Simulation summary

BN in F-43m, antiphase domain boundary on (110), after sliding sideways from the ideal structure, with 10×10²⁰ free electrons per cm³ / LDA on r²SCAN geometries (remark: not checked against measurements) / planar fault energy 5980 mJ/m²
AlN in P63mc, growth-type intrinsic stacking fault (I1) on (0001), with 2×10²⁰ free holes per cm³ / r2SCAN (remark: not checked against measurements) / planar fault energy 105 mJ/m²
intrinsic SF on (111) in a disordered face-centred cubic Cu0.917Pd0.083 alloy, without segregation / r2SCAN (remark: this method missed its lab check) / planar fault energy 62.4 mJ/m²
hcp Ru0.5Re0.5 random alloy with an I2 stacking fault on (0001), without segregation / r2SCAN (remark: this method missed its lab check) / planar fault energy 540 mJ/m²
CTa in Fm-3m, cation-plane coherent twin interface on (111) / LDA on r²SCAN geometries (remark: not checked against measurements) / planar fault energy 197 mJ/m²
Ge in Fd-3m, (111) intrinsic stacking fault, with 2×10²⁰ free holes per cm³ / r2SCAN (remark: not checked against measurements) / planar fault energy 76.0 mJ/m²
C in Fd-3m, coherent twin boundary on (111), under 2% compressive biaxial strain in the plane / PBEsol on r²SCAN geometries (remark: not checked against measurements) / planar fault energy 37.0 mJ/m²
AlAs in F-43m, (111) intrinsic stacking fault, with 10×10²⁰ free electrons per cm³ / HSE06 on r²SCAN geometries (remark: not checked against measurements) / planar fault energy 51.7 mJ/m²
InP in F-43m, antiphase domain boundary on (110), after sliding sideways from the ideal structure, with 10×10²⁰ free electrons per cm³ / LDA on r²SCAN geometries (remark: not checked against measurements) / planar fault energy 333 mJ/m²
GaP in F-43m, antiphase domain boundary on (110), after sliding sideways from the ideal structure, under 3% tensile strain along the plane's normal, counting the work against that constant stress / PBEsol on r²SCAN geometries (remark: not checked against measurements) / planar fault energy 492 mJ/m²
AlCo in Pm-3m, antiphase domain boundary on (110), with a shift of 1/2[1-11], after sliding sideways from the ideal structure, under 3% tensile strain along the plane's normal, counting the work against that constant stress / RPBE on r²SCAN geometries (remark: the same calculation in r2SCAN missed its lab check) / planar fault energy 764 mJ/m²
InN in P63mc, growth-type intrinsic stacking fault (I1) on (0001), with 10×10²⁰ free holes per cm³ / PBEsol on r²SCAN geometries (remark: not checked against measurements) / planar fault energy 33.5 mJ/m²